Calculated properties

DFT-LDA predicts that NbV₃Ni₈ (Immm) has a density of states within about 0.4 eV of the Fermi energy of 0.780 states/eV per atom.

r2SCAN meta-GGA predicts that W2TiMoTe8 (Pmm2) has a density of states within about 0.4 eV of the Fermi energy of 0.408 states/eV per atom.